crystal	space group	case	method	remark	lattice thermal conductivity at 300 K (1e21 defects/cm³) [W/(m K)]
3C-SiC	F-43m	Li on C's site, charge +1, 2 unpaired electrons, Li relaxed off the site, like an interstitial beside a vacancy, no free-carrier scattering	r2SCAN + T-matrix and Boltzmann transport	this method missed its lab check on dopants that give free carriers; the defect's scattering is probably a little low; leaves out scattering by the defect's spin or reorientation; may not be converged in the phonon mesh; rough, as it's largely extrapolated to long waves; rough, as a distortion around the defect is nearly unstable	25.5